Simulation summary

## Ru₅Co₃Al₈ intermetallic (space group Pmmm), +1.12% [010]/[001] shear strain
PET-OMat-S (machine-learned potential) results
energy relative to the unstrained cell: 0.611 meV/atom
shear stress: 1.349 GPa

## ruthenium cobalt nickel germanide (RuCoNiGe₆) (space group P3m1), +3.6% [1-100]/[0001] shear strain
PET-MAD-S 1.6 (machine-learned potential) results
energy relative to the unstrained cell: 2.177 meV/atom
shear stress: 1.296 GPa

## lanthanum neodymium hydride (LaNdH₆) (space group R-3m), ε_[11-20] = -1%, uniaxial
PET-OMat-S (machine-learned potential) results
energy relative to the unstrained cell: 0.115 meV/atom
uniaxial stress, positive in tension: -0.367 GPa

## potassium tantalum niobium oxide (K₂TaNbO₆) (space group P4mm), (001) plane strained biaxially by -1.6%
DFT-PBE results
energy relative to the unstrained cell: 7.217 meV/atom
mean in-plane stress, positive in tension: -5.127 GPa

## ordered PdSe₁.₅S₀.₅ (space group P2₁), ε_[010] = +1%, uniaxial
rev-vdW-DF2 results
energy relative to the unstrained cell: 0.892 meV/atom
uniaxial stress, positive in tension: 1.364 GPa

## Mg2TiGeO6 (space group R3), +1.2% biaxial strain in the (0001) plane
rigid-ion Morse (force field) results
energy relative to the unstrained cell: 3.912 meV/atom
mean in-plane stress, positive in tension: 4.988 GPa

## L12 MnNi₃ (space group Pm-3m), +1% equibiaxial strain in (111), other strain components zero
MEAM (force field) results
energy relative to the unstrained cell: 2.798 meV/atom
mean in-plane stress, positive in tension: 3.862 GPa

## titanium arsenide (TiAs) (space group P6₃/mmc), (0001) plane strained biaxially by +1%
PET-OMat-S (machine-learned potential) results
energy relative to the unstrained cell: 1.759 meV/atom
mean in-plane stress, positive in tension: 1.615 GPa

## Lu₂Zn₁₇ intermetallic (space group R-3m), +2.4% equibiaxial strain in (0001), other strain components zero
PET-OMAD-S (machine-learned potential) results
energy relative to the unstrained cell: 10.83 meV/atom
mean in-plane stress, positive in tension: 4.533 GPa

## MnP-type NiSi (space group Pnma), +1% uniaxial strain along [010]
GFN1-xTB (tight binding) results
remark: doubtful: it relaxed to a cell whose proportions differ from the given one's by over 8%
energy relative to the unstrained cell: 0.309 meV/atom
uniaxial stress, positive in tension: 0.447 GPa

## yttrium scandium tantalum oxide (YScTa₂O₈) (space group P2), (001) plane strained biaxially by +0.5%
SevenNet-0 (machine-learned potential) results
energy relative to the unstrained cell: 0.464 meV/atom
mean in-plane stress, positive in tension: 1.178 GPa

## cubic lanthanum aluminate (space group Pm-3m), (001) plane strained biaxially by +2%
PET-MAD-S 1.6 (machine-learned potential) results
energy relative to the unstrained cell: 9.656 meV/atom
mean in-plane stress, positive in tension: 6.892 GPa

## Zr₂Al intermetallic (space group I4/mcm), +1% equibiaxial strain in (001), other strain components zero
EAM (force field) results
remark: doubtful: it relaxed to a cell whose proportions differ from the given one's by over 8%
energy relative to the unstrained cell: 2.639 meV/atom
mean in-plane stress, positive in tension: 1.944 GPa

## ordered Ge₀.₇₅Si₀.₂₅ (space group P3m1), (0001) plane strained biaxially by +1.5%
DFT (LDA) results
energy relative to the unstrained cell: 5.759 meV/atom
mean in-plane stress, positive in tension: 2.800 GPa

## K2PtC2 (space group P-3m1), +5.4% shear strain between [11-20] and [1-100]
PET-MAD-S 1.6 (machine-learned potential) results
energy relative to the unstrained cell: 2.379 meV/atom
shear stress: 0.625 GPa

## hexagonal BaVSe₃, (0001) plane strained biaxially by +3%
MACE-MPA-0 (machine-learned potential) results
energy relative to the unstrained cell: 10.11 meV/atom
mean in-plane stress, positive in tension: 2.067 GPa

## ordered MoS₀.₅Se₁.₅ (space group P3m1), (0001) plane strained biaxially by +3%
DFT (LDA) results
energy relative to the unstrained cell: 24.38 meV/atom
mean in-plane stress, positive in tension: 6.737 GPa

## ordered W₀.₄Mo₀.₆ (space group C2/m), ε_[100] = -0.75%, uniaxial
SevenNet-0 (machine-learned potential) results
energy relative to the unstrained cell: 0.243 meV/atom
uniaxial stress, positive in tension: -0.701 GPa

## vanadium dioxide (VO₂) (space group Pnma), +5.4% [100]/[001] shear strain
MACE-MPA-0 (machine-learned potential) results
remark: doubtful: it relaxed to a cell whose proportions differ from the given one's by over 8%
energy relative to the unstrained cell: 3.196 meV/atom
shear stress: 1.116 GPa

## Pb2STe (space group Pmm2), -1.5% biaxial strain in the (100) plane
DFT-r2SCAN results
energy relative to the unstrained cell: 3.412 meV/atom
mean in-plane stress, positive in tension: -1.123 GPa

## titanium orthosilicate (TiSiO₄) (space group P2), (010) plane strained biaxially by +2%
DFT-PBE results
energy relative to the unstrained cell: 3.270 meV/atom
mean in-plane stress, positive in tension: 2.065 GPa

## aluminum tantalate (AlTaO₄) (space group Cmc2₁), ε_[001] = +1.5%, uniaxial
PET-OMat-S (machine-learned potential) results
energy relative to the unstrained cell: 0.789 meV/atom
uniaxial stress, positive in tension: 1.530 GPa

## CaHfAs2 (space group R-3m), +1% biaxial strain in the (0001) plane, other dimensions held
MACE-MPA-0 (machine-learned potential) results
energy relative to the unstrained cell: 2.383 meV/atom
mean in-plane stress, positive in tension: 1.632 GPa

## hafnium germanate (HfGeO₄) (space group Cmmm), (001) plane strained biaxially by -1%
SevenNet-0 (machine-learned potential) results
energy relative to the unstrained cell: 2.558 meV/atom
mean in-plane stress, positive in tension: -3.701 GPa

## ordered Ga₀.₂₅Al₀.₇₅N (space group Cm), (001) plane strained biaxially by -1.2%
PET-OMat-S+D3(BJ) (machine-learned potential) results
energy relative to the unstrained cell: 3.723 meV/atom
mean in-plane stress, positive in tension: -4.751 GPa

## orthorhombic magnesium germanium nitride (space group Pna2₁), ε_[001] = +0.75%, uniaxial
SevenNet-l3i5 (machine-learned potential) results
energy relative to the unstrained cell: 0.489 meV/atom
uniaxial stress, positive in tension: 1.741 GPa

## W₂MoS₅Se (space group Cm), ε_[010] = -2%, uniaxial
PET-MAD-S 1.6+D3(BJ) (machine-learned potential) results
energy relative to the unstrained cell: 5.108 meV/atom
uniaxial stress, positive in tension: -4.585 GPa

## Ga₇AlP₂As₆ (space group R3), (0001) plane strained biaxially by +2.4%
GFN1-xTB (tight binding) results
energy relative to the unstrained cell: 9.042 meV/atom
mean in-plane stress, positive in tension: 2.695 GPa

## vacancy-ordered double perovskite rubidium hexabromostannate, -2.25% equibiaxial strain in (001), other strain components zero
DFT-r2SCAN results
energy relative to the unstrained cell: 3.910 meV/atom
mean in-plane stress, positive in tension: -0.811 GPa

## Na2BiSbO6 (space group R3), +0.5% biaxial strain in the (0001) plane
DFT-r2SCAN results
energy relative to the unstrained cell: 0.477 meV/atom
mean in-plane stress, positive in tension: 1.284 GPa

## W2MoSi6 (space group C222), +0.75% uniaxial strain along [100]
DFT-PBEsol results
energy relative to the unstrained cell: 0.899 meV/atom
uniaxial stress, positive in tension: 2.930 GPa

## ordered Sn₀.₇₅Si₀.₂₅O₂ (space group C2/m), +1% equibiaxial strain in (001), other strain components zero
rigid-ion Morse (force field) results
energy relative to the unstrained cell: 3.609 meV/atom
mean in-plane stress, positive in tension: 5.150 GPa